Calculated properties

wurtzite GaN in P6_3mc, no. 186, Fe at an interstitial site, charge +1, spin 3/2, about C3v symmetry, nucleus: Ga with 4 N at 1.94 to 1.95 Å, 4.04 Å from the atom with the most spin, mean of 3 alike by DD-PBE0 on HSE06 geometries (remark: the isotropic part lacks core polarization) => isotropic hf interaction constant a of ⁶⁹Ga 32.3 MHz, anisotropic part (A∥ − a_iso)/2 of the ⁶⁹Ga hyperfine interaction 1.57 MHz